Simulation summary

LDA run on Br4 Ca1 Rb2(100) surface (space group C2/m), 12.2 Å slab finished: conduction band minimum below the vacuum level = 2.18 eV
PBEsol run on Ca1 Ga5 Pd1 Pt1(010) surface (space group Imm2), 11.0 Å slab finished: E_surf = 1.11 J/m²
SCAN+rVV10 run on Al1 As2 Ga4 P3 (space group R3m), Cd-for-Ga substitution (site 1 of 4), sublattice concentration 1/16 (remark: doubtful: it includes the strain energy of another functional's geometry) finished: substitution energy E_sub = 1.37 eV
PET-MAD-S 1.6 (machine-learned potential) run on Al1 Pd4 Sr2 Zn3 (space group P-4m2), Tl-for-Al substitution, sublattice concentration 1/4 finished: substitution energy E_sub = 0.65 eV
PBEsol run on Pb3Se2S (space group Cmcm) finished: atomic volume = 27.8 Å3/atom
vdW-DF-cx run on Cd1 Te5 Zn4(010) surface (space group Cm), 8.7 Å slab (remark: doubtful: it includes the strain energy of another functional's geometry) finished: E_surf = 0.40 J/m²
TM run on Ba2 H3 N3 Sr4 (space group C2/m) finished: CBM effective mass = 0.61 m_0
GAM run on Ca1 In2 Ir1 (space group Cmcm) finished: density of states within about 0.2 eV of the Fermi energy = 0.464 states/eV per atom
PBEsol run on tribarium tungstate (Ba3WO6) (space group C2/m), (010) surface, 6.1 Å slab finished: ionization potential = 4.37 eV
HSE06 run on Co3 Ru3 Ta1 Ti1 (space group Pm) finished: computed band gap = 0.00 eV
PBEsol run on ZnTa2O6 (space group P42/mnm) finished: formation energy from the elements = -2.56 eV per atom
PBEsol run on Al5 Ni1 Rh2 Ru2, (110)-oriented film, thickness ~8 Å, Ir replacing the outermost Ru atoms finished: work function Φ = 4.96 eV